a T-phase (P4mm) BaTiO₃ (001) layer between two grounded Pt (001) contacts (17 cation planes thick, ending in TiO2, fcc Pt strained to fit the film, abrupt single-domain model, with Nb in place of all the outermost cations at its top interface, polarized toward the top interface, reached by spontaneous reversal from the opposite polarity) was studied in r2SCAN+rVV10 (remark: not checked against measurements), where its out-of-plane electric field E_film (negative if opposed to the polarization P) equals 0.8 MV/cm.

Within r2SCAN on HSE06 geometries, a Si_Hf-Cuᵢ pair in m-hafnium oxide (charge +2, spin 1/2, about C1 symmetry, nucleus: Hf with 7 O at 2.04 to 2.26 Å, 3.97 Å from the atom with the most spin) is found to have a spin density integrated over the atom's Voronoi cell of 0.003 electrons.

BaTiO₃ (perovskite, 8 f.u. cell, 1 Na in place of Ba, 1 Nb in place of Ti) (single SQS realization in space group R3m, no external stress, a ≤ b ≤ c in the pseudocubic frame) was studied in r2SCAN+rVV10 (remark: not checked against measurements), where its a-axis length equals 3.999 Å, its cell length b equals 3.999 Å, its lattice parameter c equals 3.999 Å, its volume per f.u. equals 63.97 Å^3, its mean interoctahedral B–X–B bond angle equals 172.6 degrees and its maximum deviation from 90° of the angles between lattice vectors equals 0.1 degrees.

Within PBEsol ΔSCF on HSE06 geometries, a Zn atom (bonded to 1 H at 1.79 Å and 3 O at 1.90 to 2.04 Å; bonded to the added H; 1.7 Å into the amorphous InGaZnO4 from the interface) at an O vacancy with added 2 H (charge +2; 1.7 Å into the amorphous InGaZnO4 from the interface) in a stack of a-Al₂O₃-coated a-InGaZnO₄ (remark: atoms' shifts narrowly missed their lab check; one small model of the interface) is found to have a ΔBE(Zn 2p) vs. the interior mean of defect-free amorphous InGaZnO₄ of 1.07 eV, a Zn 2p initial-state shift with respect to the average binding energy in the interior of the amorphous InGaZnO₄ without the defect of 1.17 eV and a total minus initial-state Zn 2p BE shift, both measured from the mean line inside the amorphous InGaZnO₄ with the defect absent of -0.10 eV.

A surface O atom (bonded to Ga and In, and to Zr of the adsorbate; 0.5 Å below the adsorbate-free surface's top heavy atom) beside the adsorbed product of the step O-H* + O-Zr(C5H5)(NMe2)2* → (O)2Zr(C5H5)(NMe2)* + HNMe2 (earlier: ZrCp(NMe2)3 binds at O-H and loses NMe2 as HNMe2) on amorphous InGaZnO4 with 6.9 OH per nm² (coverage 0.86 per nm²) was studied in r2SCAN on r2SCAN+rVV10 geometries (remark: one small patch, and a learned potential made the glass; the surface is metastable, as it has a lower form; the product may have lower forms), where its net Bader charge of the oxygen atom in the ground state equals -1.28 e and its O Bader charge (core-hole state, incl. hole charge) equals -0.79 e.

S-substitutional In in freestanding ML 1T-SnS₂ was studied in HSE (remark: a further charge may be stable), where its stable charge state at midgap Fermi level equals 1 e, its highest thermodynamically stable charge state equals 1 e and its most negative stable charge state equals -1 e.

A F_O-In_Ga pair in β-gallium oxide in #12 (charge +1, Ga position with CN 6 and d(Ga–O) = 1.94–2.07 Å, plus O position with CN 3 and d(O–Ga) = 1.84–1.94 Å) was studied in r²SCAN (remark: such values missed their lab check), where its initial-state shift in O 1s core-electron binding energy (ΔCEBE) from its perfect-crystal value, for a single atom 3.2 Å from the defect center equals 0.34 eV, its initial-state shift in O 1s core-electron binding energy (ΔCEBE) from its perfect-crystal value, for a single atom 3.3 Å from the defect center equals 0.32 eV, its initial-state shift in O 1s core-electron binding energy (ΔCEBE) from its perfect-crystal value, for a single atom 3.7 Å from the defect center equals 0.55 eV, its initial-state O 1s core-level binding-energy shift relative to the perfect crystal (single atom 3.8 Å from the defect center, lower value of the 2 inequivalent sites at that distance) equals 0.29 eV, its initial-state O 1s core-level shift (CLS, binding-energy scale) from pristine bulk for one atom in the shell 3.8 Å from the defect center, higher in value of the shell's 2 site classes equals 0.40 eV and its initial-state shift in O 1s core-electron binding energy (ΔCEBE) from its perfect-crystal value, for a single atom 3.9 Å from the defect center equals 0.51 eV.

Within HSE, P on Ge's site next to a vacancy of Ge in diamond-cubic Ge in Fd-3m (net spin 1 μB at charge -2 and 0 μB at charge -3) (remark: less sure for a partly filled level) is found to have a charge-state transition level (2-/3-) referenced to the VBM of 0.59 eV and a charge-state transition level (2-/3-) under the CBM of 0.20 eV.

Within harmonic transition-state theory on RPBE//rev-vdW-DF2, the reaction Ni(CO)4* → Ni(CO)3* + CO* on Ni-terminated δ-Ni2Si(100) (axes b < a < c) precovered with 4.8 I per nm² (in-plane cell area 1.05 nm²) (remark: the saddle has no imaginary mode on a rigid slab; the layer rearranges into a higher form than its reference, and a lower one may exist; may be too fast, as any rise to the separated fragments isn't counted) is found to have a base-10 logarithm of the reaction probability per incident gas molecule at 300 °C, if not blocked by the layer of -9.4.

Within ωB97M-V/SMD//B3LYP-D4, the third intermediate in the aqueous cleavage of the Si-N bond of SiF2-NH in the ring SiF2NH(SiH2NH) (a cluster model of silicon nitride) by F⁻ (3 further explicit waters, etchant at 1 mol/L, associative path; at this point: adduct) is found to have a Si-N WBO (bond to leaving group) of 0.43, a partial charge on the central Si from IAO population analysis of 1.96 e and an IAO atomic charge on the departing N atom of -0.99 e.

An In atom (bonded to 7 O; to 6 O without the defect; 3.94 Å from the defect) at interstitial H (charge -1; as H on metal; nearest metals Zn at 1.7 Å, In at 1.9 Å, In at 3.1 Å, Zn at 3.2 Å and In at 3.2 Å) in a-In–Ga–Zn–O with cation ratio In:Ga:Zn = 4:1:1 was studied in LAK on r2SCAN geometries (remark: such values missed their lab check, which had only other elements; a learned potential made the glass; usually not the lowest form at this charge), where its quadrupole coupling constant C_Q of ¹¹⁵In equals 85 MHz.

the reaction Ru(tmm)(CO)3* → Ru(CH2C(CH)CH2)(CO)3* + H* on Al-terminated RuAl(100) precovered with 14.9 Al per nm² (1.61 nm² cell, tmm: trimethylenemethane) was studied in harmonic transition-state theory on optB88-vdW//rev-vdW-DF2 (remark: the same calculation in rev-vdW-DF2 missed its lab check on clean surfaces' barriers; the surface itself rearranges; an adsorbed state may be short-lived; the layer is metastable; a lower path, on which other bonds change too, may exist; may be too fast, as any rise to the separated fragments isn't counted), where its log10 of the forward rate coefficient in s⁻¹ at 200 °C equals -6.7, its log10 of the forward rate coefficient in s⁻¹ at 300 °C equals -2.6 and its log10 of the forward rate coefficient in s⁻¹ at 400 °C equals 0.2.

Within r2SCAN + Kubo-Greenwood on PBEsol geometries, randomly placed Al vacancies in Ni3Al in Pm-3m (12.0 per 100 lattice sites, or 48% of the Al sites, begun with parallel moments, atoms at rest, averaged over directions, two spin channels in parallel) (remark: spin mixing could raise it; any ferromagnetism of this host is weak, and may not be real; the lattice partly rebuilt itself on relaxing; a cell changed shape, which a film might not allow; this functional tends to overestimate metals' moments) is found to have a residual resistivity ρ0 of 46.0 μΩ cm and a concentration-normalised residual resistivity of the defects of 3.8 μΩ cm per % of sites.

Within r2SCAN+rVV10, the band of the symmetric N-C stretch of CH2 bonded to C and N (mixed with the antisymmetric Hf-N stretch of N bonded to two C and Hf; skeletal bend at N bonded to two C and Hf; the lower in wavenumber of 2 such; one mode per cell) at the reacting site after the step Si-H* + Hf(NEt2)4 → Si-Hf(NEt2)3* + HNEt2 on H-terminated Si(100)-(2×1) (one H per dimer atom) (in-plane cell area of 1.2 nm²) (remark: the product may have lower forms) is found to have an avg. bond length (stretching bonds) of 1.452 Å, a Cartesian force constant of the bonded pair projected onto the bond axis of 18.8 eV/Å² and a share of the assigned vibration in the band of 21 %.

Al_C in 4H-silicon carbide (quasi-cubic C site, spin moment 1 μB in charge state +4 and 2 μB in charge state +3) was studied in DD-r2SCAN + one-dimensional multiphonon theory with HSE06 coupling (remark: it has rearranged away from the named sites; the spin is unsure; one vibration describes it poorly; the repulsion is overstated; such values missed their lab check badly, and real capture can be far faster), where its σp (direct multiphonon, 300 K, q = +3) equals 1.1e-23 cm².

A Mn_Ga-Fᵢ pair in wurtzite gallium nitride in #186 (-1 charge state, spin-2, near-Cs symmetry) was studied in PBEsol on HSE06 geometries, where its sum of F atomic spin populations equals 0.02 electrons, its sum of Ga atomic spin populations equals 0.12 electrons, its sum of Mn atomic spin populations equals 3.54 electrons and its sum of N atomic spin populations equals 0.31 electrons.

Within r2SCAN ΔSCF on r2SCAN+rVV10 geometries, a surface Ti atom (bonded to 5 N, and to O of the adsorbate; 0.1 Å above the adsorbate-free surface's top heavy atom) beside intact adsorbed SOCl2 on bare TiN (100) substrate (θ = 0.86 nm⁻²) (remark: its lab check passed, but had no case like this; partly dissociated, with a bond stretched by over 18%; its calibration, in a metal, may not carry over; at best metastable, as a reacted form is lower) is found to have a Ti 2p3/2 binding energy (referenced to the Fermi level, calibrated to one measured line) of 455.21 eV.

Within TASK on r2SCAN geometries, ZnO (P63mc) with Ta on 1.39% of the Zn sites (5.9×10²⁰ cm⁻³) (periodic array of neutral dopants, at the undoped r2SCAN lattice, site symmetry 3m, no spin-orbit coupling) (remark: not checked against measurements; another form is close in energy, and other methods may prefer it) is found to have a Fermi level position above the conduction band edge of the undoped host in the rigid-band approximation (RBA) at the same electron count of 0.789 eV and a rigid-band density of states at the Fermi level of the undoped host at the same electron concentration of 1.4e+21 per eV per cm³.

Within r²SCAN, dissolved Ca in Pd2Si in P-62m (rich limits set by the pure elements or spontaneous vacancies, ignoring other compounds) (remark: this method missed its lab check; this route is in doubt) is found to have a Q (V_Pd mechanism, equilibrium, Pd-rich, from the most stable site) of 3.69 eV and a Si-rich equilibrium activation enthalpy of diffusion via V_Pd, with its most stable site as the zero of energy of 1.31 eV.

Within r²SCAN, an extra Co atom in phosphosilicate glass with one P to eight Si (charge state +3, ground-state site in each structural model, averaged over models) (remark: this method missed its lab check; the glass is a bond-switching model; charge or spin leaves the guest in some cells; an electronic state is unsure) is found to have a separation of the cobalt atom from its closest neighbor of 1.78 Å.

the perovskite phase of PbTiO₃ (film, (111) orientation, +2% biaxial strain, space group No. 8 (Cm), pseudocubic axes a ≤ b ≤ c) was studied in DFT-LDA (remark: the same calculation in PBEsol on the r2SCAN+rVV10 structure missed its lab check), where its ion-clamped dielectric constant in the a direction equals 7.55, its electronic dielectric constant ε∞ along b equals 7.55 and its electronic (ion-clamped) permittivity along c equals 7.31.

InN in P63mc (wurtzite structure, in tension along [2-1-10], other stresses relaxed) was studied in r²SCAN, where its lateral strain ε_lat normal to the plane containing the load axis and [0001] at 15% longitudinal tensile strain equals -6.8 %, its lateral strain ε_lat normal to the plane containing the load axis and [0001] at 17.5% longitudinal tensile strain equals -8.2 %, its lateral strain ε_lat normal to the plane containing the load axis and [0001] at 18.7% longitudinal tensile strain equals -9.2 % and its lateral strain ε_lat normal to the plane containing the load axis and [0001] at 20% longitudinal tensile strain equals -10.4 %.

Within r²SCAN, interstitial Mn diffusion in hexagonal AlCTa₂ in #194 is found to have a magnetic moment of Mn at the transition state of 2.83 μB, a defect relaxation volume in the saddle-point configuration of 11.2 Å^3, a minimum Mn-Al distance at the transition state of 2.27 Å and a minimum Mn-Ta distance at the transition state of 2.75 Å.

An O atom (in C10H24N3O3W; bonded to 2 O) of the adsorbed product of the step O-W(NtBu)2(NMe2)* + O3 → O-W(NtBu)2(NMeCH2-OOOH)* (earlier: W(NtBu)2(NMe2)2 binds at O-H and loses NMe2 as HNMe2) on hydroxylated α-cristobalite SiO₂(101) (single silanols, 4.9 OH/nm²) (θ = 0.61 nm⁻²) was studied in r2SCAN+rVV10 (remark: the product may have lower forms), where its d_min(O–O) equals 1.43 Å, its max. O-O bond distance equals 1.44 Å and its height relative to the topmost heavy atom of the surface before adsorption equals 2.5 Å.